Zn11CuMg (C2/m); DFT-r2SCAN; Fermi-level density of states 0.33 per eV per atom
RuMg3Y10 (P6_3/mmc); DFT-r2SCAN; yttrium 4d occupation number per atom 2.1; normalized first moment of the occupied Y 4d projected density of states about E_F -1.09 eV; ruthenium 4d occupation number per atom 7.6; normalized first moment of the occupied Ru 4d projected density of states about E_F -2.17 eV
LaI2F (R3m); r2SCAN+rVV10; electron mass m* in the basal (ab) plane 1.6 m0; electron effective mass along c 2.7 m0
HfMnGa5 (P4/mmm); DFT-r2SCAN; shear modulus G 46.2 GPa; Young's modulus 120 GPa; Poisson's ratio ν 0.29; volumetric mass density 8.39 g cm⁻³; bulk modulus −V(∂P/∂V) 94.8 GPa; universal anisotropic index 1.2
Au3Sc3Sb4 (I-43d); DFT-r2SCAN; bulk modulus 90 GPa
Rh3MnSc2 (Cmmm); DFT-r2SCAN; cell volume per atom 15.6 Å3/atom
In5Hf6Sb (Cmmm); DFT-r2SCAN; interband contribution to ε_2 at 3 eV 15; interband contribution to ε_2 at 5 eV 11
PdIr3Sr2Ge4 (P-4m2); DFT-r2SCAN; interband contribution to ε_2 at 0.5 eV 79; interband contribution to ε_2 at 0.75 eV 58; interband contribution to ε_2 at 1 eV 39; interband contribution to ε_2 at 1.25 eV 35; interband contribution to ε_2 at 1.5 eV 26; interband contribution to ε_2 at 2 eV 11
KPbSbBr6 (P-31c); r2SCAN+rVV10; electron DOS effective mass 0.74 m0; CB effective density of states at 300 K 1.6e+19 cm^-3; energy difference between the first and second conduction bands 0.07 eV; m_h 21 m0; valence band DOS mass 10 m0; N_v at 300 K 8.1e+20 cm^-3
CsRb3K2I6 (C2/m); r2SCAN+rVV10; electron DOS effective mass 0.34 m0; CB effective density of states at 300 K 5e+18 cm^-3; energy difference between the first and second conduction bands 0.57 eV; m_h 2.7 m0; valence band DOS mass 4.5 m0; N_v at 300 K 2.4e+20 cm^-3
AlCu2La8 (C2/m); DFT-r2SCAN; average volume of lanthanum atoms by Bader partitioning 29.9 Å^3; average volume of copper atoms by Bader partitioning 28.8 Å^3; average volume of aluminum atoms by Bader partitioning 36.8 Å^3
TiBiS2 (R-3m); DFT-r2SCAN; magnetization M 0.00 Bohr magnetons per atom
Ru2I5Cl (Amm2); r2SCAN+rVV10; average volume of ruthenium atoms by Bader partitioning 15.2 Å^3; average volume of iodine atoms by Bader partitioning 38.7 Å^3; average volume of chlorine atoms by Bader partitioning 28.0 Å^3
WCoZn2O6 (R3); r2SCAN+U shifted to the HSE06 gap; ordinary index n_o at 589 nm (E ⊥ c) 2.36; refractive index for 589 nm light polarised parallel to the c-axis 2.31
CuYSrSe2S (Cmcm); DFT-r2SCAN; VBM-referenced center of mass of the occupied S 3p partial DOS -3.44 eV
SrLa4Pd4 (I4/m); DFT-r2SCAN; abs. cross section per particle volume (small sphere in water, 400–700 nm) 25 μm²/μm³; abs. cross section per particle volume (small sphere in water, 700–1350 nm) 5.8 μm²/μm³
Eu2CuS2O12H4 (P2_1/c); DFT-r2SCAN; magnetization 0.65 T; spin polarization of the density of states at the Fermi level 100 %
Mg3(PO4)2·8H2O (C2/m); r2SCAN+rVV10; V_zz at the P nucleus 1.13 ×10²¹ V/m²; quadrupole asymmetry parameter for phosphorus 0.47
Pt2Sc3Y (Pmc2_1); DFT-r2SCAN; partial DOS of Y 4d states at E_F per eV and Y atom 1.04; partial DOS of Sc 3d states at E_F per eV and Sc atom 1.00; partial DOS of Pt 5d states at E_F per eV and Pt atom 0.11
AgCu2La3 (P-3m1); DFT-r2SCAN; lanthanum 5d occupation number per atom 2.3; normalized first moment of the occupied La 5d projected density of states about E_F -1.79 eV; lanthanum 4f occupation number per atom 0.2; normalized first moment of the occupied La 4f projected density of states about E_F -1.39 eV; copper 3d occupation number per atom 9.7; normalized first moment of the occupied Cu 3d projected density of states about E_F -2.97 eV
AgPt5Ba12 (C2/m); r2SCAN+rVV10; shear modulus G 6.3 GPa; Young's modulus 16.6 GPa; Poisson's ratio ν 0.32; volumetric mass density 5.55 g cm⁻³; bulk modulus −V(∂P/∂V) 14.3 GPa; universal anisotropic index 2.0
TiPd2Pt5 (Pbam); DFT-r2SCAN; titanium 3d occupation number per atom 2.7; normalized first moment of the occupied Ti 3d projected density of states about E_F -2.93 eV; palladium 4d occupation number per atom 9.2; normalized first moment of the occupied Pd 4d projected density of states about E_F -3.13 eV; platinum 5d occupation number per atom 9.0; normalized first moment of the occupied Pt 5d projected density of states about E_F -3.35 eV
C13H12Cl2N4OPb (P-1); r2SCAN+rVV10; conduction-band effective mass at 6° from [1−11] 1.5 m0; conduction-band effective mass at 20° from [1−1−1] 4.6 m0; conduction-band effective mass at 26° from [110] 12 m0
BiLi5S4 (Immm); DFT-r2SCAN; electron effective mass along [100] 0.24 m0; electron m* (∥ b) 0.99 m0; electron effective mass along c 1.4 m0